DFT results

At the RPBE level, the (001) surface of VFe7RuPd in P4mm (slab: large) shows a DFT (RPBE) adsorption energy for N* of -0.16 eV, a DFT (RPBE) adsorption energy for O* of 0.41 eV and a ΔE_N* − ΔE_O* (RPBE) of -0.56 eV. At the r²SCAN level, GdHf16PN36C9 in P3 shows an enthalpy of formation of -1.2 eV atom⁻¹.